At the r2SCAN level, Ti3PtC2 (P63/mmc) shows a crystal density of 8.27 g/cm3, a formation energy with respect to competing phases of 36 meV/atom, a crystal binding energy relative to isolated atoms of 6.79 eV per atom and a density of states at the Fermi level of 0.58 per eV per atom.
At the r²SCAN+rVV10 level, the (0 1 0) facet of sylvanite (AuAgTe₄) shows a surface energy σ of 0.3 J m⁻².
At the HSE06+D3 level, HgZnS₂HCl (P2₁/m, No. 11) shows a formation energy per atom of -0.6 eV per atom.
According to r²SCAN+rVV10, the (111) surface of La3RhC4 (C2/m) has a work function Φ of 2.8 eV.
According to r2SCAN, Ti2BiSb3 (Fmm2) has a magnetic moment per atom of 0.0 μB/atom.
At the r2SCAN level, HgTa₃₆Si₁₇C₁₈ (P6̄m2, No. 187) shows a magnetic moment per atom of 0.0 μB/atom.
According to r²SCAN+rVV10, As₄S₆ (Fd3̄m, No. 227) has a crystal density of 2.56 g/cm3, a formation energy with respect to competing phases of 102 meV/atom and a crystal binding energy relative to isolated atoms of 3.14 eV per atom. In the lab, As4S6 (phase not stated) shows a density of 3.43 g/cm³ (printed as specific gravity) and a cohesive energy of 3.32 eV per atom (heats of formation).
According to rev-vdW-DF2, NbAlS₂I₅ (C2/m, No. 12) has a crystal density of 4.48 g/cm3 and a formation energy with respect to competing phases of 18 meV/atom.
According to r2SCAN, the (101̄1) facet of HgZr₄N₃ (mercury zirconium nitride) (P6₃/mmc, No. 194) has a surface energy σ of 1.9 J m⁻².
At the r2SCAN level, VNi14Si (P4/mmm) shows a volume per atom of 11 Å³/atom.
At the r²SCAN+rVV10 level, Mn₄Se₃Br₂ (P3̄m1, No. 164) shows a crystal density of 5.20 g/cm3 and a crystal binding energy relative to isolated atoms of 3.78 eV per atom.
At the HSE06 level, Al₂MgSiN₄ (Pc, No. 7) shows a volume per atom of 10 Å³/atom.
According to r2SCAN, ReGaSi (rhenium gallium silicide) (I4mm, No. 107) has a magnetic moment per atom of 0.0 μB/atom.
According to r2SCAN, La₂LuZr₄S₁₀ (lanthanum lutetium zirconium sulfide) (Cmcm, No. 63) has a crystal density of 5.23 g/cm3, a formation energy with respect to competing phases of 83 meV/atom, a crystal binding energy relative to isolated atoms of 5.85 eV per atom and a density of states at the Fermi level of 0.39 per eV per atom.
According to HSEsol, Al₃Si₂C₂N₃ (R3m, No. 160) has a formation energy per atom of -1.1 eV per atom.
According to r2SCAN, Pd₃NiGeSb₃ (Pm, No. 6) has a compression modulus of 117 GPa.
According to r2SCAN, Ni₄Zn₃Te (nickel zinc telluride) (P4/nmm, No. 129) (remark: the magnetic order is undecided) has a magnetic moment per atom of 0.0 μB/atom.
According to r2SCAN, TiHg intermetallic (P4/nmm, No. 129) has a formation energy per atom of 0.0 eV per atom.
At the r2SCAN level, LuRh intermetallic (Pm3̄m, No. 221) shows a compression modulus of 135 GPa.
At the r2SCAN level, Al₂La₈Ba₂O₂N₃ (P4/mmm, No. 123) shows a formation energy per atom of -1.3 eV per atom.
At the PBEsol level, ZrIr intermetallic (Pnma, No. 62) shows a magnetic moment per atom of 0.0 μB/atom.
At the r²SCAN+rVV10 level, WV₂CrBi₂O₁₄ (P1̄, No. 2) shows a formation energy per atom of -2.1 eV per atom.
At the r²SCAN+U+rVV10 level, Cu₂Ti₅O₁₂ (copper titanium oxide) (P2₁/c, No. 14) shows a lowest energy among non-FM spin configurations, referenced to FM of -23 meV per magnetic atom.
At the r²SCAN+rVV10 level, ZnN₆ (C2, No. 5) shows a magnetic moment per atom of 0.0 μB/atom.